Calculated properties

Task: estimate the RPBE//rev-vdW-DF2 result for N-N bond scission in adsorbed N2 to give 2 N* on Ir(211) precovered by 11.0 F nm⁻² (1.09 nm² surface supercell) (remark: the layer rearranges into a higher form than its reference, and a lower one may exist; the barrier may be too high, as the path starts above the reactants' lowest state; the reactant is unbound in this method, so this means little).
Answer: activation energy (E_a) relative to the adsorbed reactant state 2.61 eV